First-principles data

Compound, Symmetry, System, Method, Result, experimental value
rhombohedral Br6KNaPb2, R3, "point defect Vac_Pb (q = 0) (site 2 of 2), 30-atom cell", HSE06, computed largest energy gap near the Fermi level 2.977 eV; computed gap between the highest occupied and lowest unoccupied levels 0.511 eV; total magnetic moment per cell 0.000 Bohr magnetons; maximum local spin moment 0.000 Bohr magnetons, -
Hf2N2O, P21/m, -, r²SCAN, computed largest energy gap near the Fermi level 1.583 eV; computed gap between the highest occupied and lowest unoccupied levels 1.583 eV, -
c-N4Zr3, I-43d, -, HSE06, computed largest energy gap near the Fermi level 1.584 eV; computed gap between the highest occupied and lowest unoccupied levels 1.584 eV, band gap = 1.6 eV (cubic (c-N4Zr3))
orthorhombic Al2Ca2O5, Fmmm, "point defect Ge_Al (4-fold site), 1 in 8", HSE06, computed largest energy gap near the Fermi level 1.928 eV; computed gap between the highest occupied and lowest unoccupied levels 1.554 eV; total magnetic moment per cell 1 Bohr magnetons; maximum local spin moment 0.175 Bohr magnetons, -